Be2H3BO5 [P1], neutral Be vacancy (site 1 of 2), 33-atom cell
functional: r²SCAN+D3(BJ)
net spin moment of the cell: 2 μB
largest spin moment on one atom: 0.391 μB

CrMoCN [P-3m1], neutral N interstitial, 32-atom cell, from the pure elements
functional: r²SCAN
formation energy: 3.59 eV

TaCo4Cu [F-43m, No. 216]
functional: HISS
remark: doubtful: the run may have ended in a false, metastable or unconverged electronic or spin state
density of states within about 0.4 eV of the Fermi level: 0.422 states/eV per atom
spin polarisation near the Fermi level: -33.35 %
largest spin moment on one atom: 1.875 μB

Fe2Pd5 [C2/c, No. 15], (0 0 1) facet, 7.0 Å slab
functional: HSE06
remark: doubtful: the result may have an error that comes from the set-up or the analysis
largest spin moment on one atom: 3.764 μB

MgCd4ZnS6 [Pm, No. 6]
functional: HSE06
computed widest gap near the Fermi level: 2.492 eV
computed gap between filled and empty levels: 2.492 eV

Ag5Cu3 [R-3m]
functional: BEEF-vdW
density of states within about 0.4 eV of the Fermi level: 0.306 states/eV per atom

CsNa2F3 [Immm, No. 71], oxygen replacing fluorine (6-fold site), substituted fraction x = 1/15
functional: HSE06
computed gap between filled and empty levels: 3.529 eV
net spin moment of the cell: 1 μB
largest spin moment on one atom: 0.903 μB

EuNiGe3 [I4mm], (100) surface, 8.6 Å film
functional: r²SCAN
density of states within about 0.2 eV of the Fermi level: 0.755 states/eV per atom
spin polarisation near the Fermi level: 58.78 %
largest spin moment on one atom: 6.841 μB